Simulation summary

ordered In₀.₇₅Ga₀.₂₅P₀.₅As₀.₅ in C2 was studied in DFT-HSE06 (remark: doubtful: the cell may not be fully relaxed), where its calculated density equals 5.037 g/cm3, its average distance from each atom to its closest neighbor equals 2.504 Å, its lattice parameter along the a axis equals 11.80 Å, its cell parameter along the b axis equals 11.84 Å and its unit cell dimension c equals 8.347 Å.
Within BEEF-vdW, CoPt₂Pd₅ in I4/mmm (FM ordering) is found to have a N(E) within ~0.4 eV of EF of 1.394 states/eV per atom, a spin polarization near the Fermi level of -35.96 % and a maximum local spin moment of 2.130 μ_B.
TaTiW₄ in C2/m (-0.8% axial strain in the [010] direction) was studied in DFT-r2SCAN, where its distance from titanium to the furthest atom in its first coordination sphere equals 2.792 Å and its mean transverse normal strain equals 0.228 %.
Within DFT-PBEsol, SrAu₂P₂ in I4/mmm (lattice parameters set to SrNi₂P₂ values) is found to have a N(E) within ~0.2 eV of EF of 0.374 states/eV per atom.
ordered In₀.₇₅Al₀.₂₅P₀.₇₅As₀.₂₅ in P3m1 (ε_biax = -1.5% in the (0001) plane) was studied in r²SCAN+D4, where its me* equals 0.11 m0.
Within optPBE-vdW, BaCoSe₂O₈ in R3̄ (magnetic configuration: parallel) is found to have a maximum local spin moment of 2.580 μ_B.
Within DFT-PBEsol, Cs₂CaZn₂S₄ in C2/m ([010] axis strained by +2%, remaining dimensions unchanged) is found to have a direction-averaged hole mass mh (harmonic mean) of 0.839 m0, a strain energy per atom of 2.127 meV per atom and a σ (uniaxial, tension positive) of 1.303 GPa.
Within PET-OMat-S (machine-learned potential), Y2VCo2 in Immm is found to have an E_f of -0.2 eV atom⁻¹.